Simulation summary

- rock-salt ScS in Fm-3m, under uniaxial strain of +1.2% in the [110] direction: DFT-r2SCAN density of electronic states g(E) within roughly 0.2 eV on either side of the Fermi level 0.518 states/eV per atom, mean Fermi velocity ⟨vF⟩ 7.407 10⁵ m/s, elastic strain energy 1.055 meV per atom, longitudinal stress in uniaxial tension (+) or compression (−) 1.523 GPa
- TaTiPd2 in P4mm: DFT-PBEsol Debye temperature (elastic) 332.1 K
- VAl in Pmma: DFT-PBEsol average volume per atom 13.9 Å3/atom
- InAlTe3 in Cc: r²SCAN+SOC electron effective mass 0.27 m₀